Calculated properties

gaseous Ru(allyl)2, name: bis(allyl)ruthenium
functional: binary-encounter-Bethe (BEB) theory on Hartree-Fock orbitals with an ωB97M-V threshold
remark: not checked against measurements; a ground state's spin is unsure
Maxwell-averaged electron ionisation rate coefficient ⟨σv⟩ at T_e = 2 eV: 1.2e-15 m³/s